Simulation summary

We ran PET-OMAD-S+D3(BJ) (machine-learned potential) on InGaAl₂Se₆ (space group Cm, monoclinic) and found that its mean atomic volume is 22.9 Å^3/atom.
When Ba₃La₃As₂PSe₃ (space group Cm, monoclinic) is calculated with MACE-MPA-0 (machine-learned potential), the mean atomic volume is 33.0 Å^3/atom.